Calculated properties

Compound	Space group	Functional	Absorption of a small sphere in water (400 to 700 nm) [μm²/μm³]	Absorption of a small sphere in water (700 to 1350 nm) [μm²/μm³]
Zr3AgN	Cmcm	DFT (r2SCAN)	18	5.0
intermetallic CaPdAl3	I4mm	DFT (r2SCAN)	21	4.3
yttrium vanadium tin germanide (YV6Sn4Ge2)	P6/mmm	DFT (r2SCAN)	12	4.4
quaternary Heusler MnFeCoGa	F-43m	DFT (r2SCAN)	12	4.1
La4Cu2Sn5	C2/m	DFT (r2SCAN)	15	4.8
intermetallic SrRh2PdGa4	R-3m	DFT (r2SCAN)	25	5.2
lanthanum copper zinc phosphide (La3Cu2Zn2P4)	P-3m1	DFT (r2SCAN)	12	4.4
intermetallic TiPt12Sn3	P4/mmm	DFT (r2SCAN)	8.7	2.3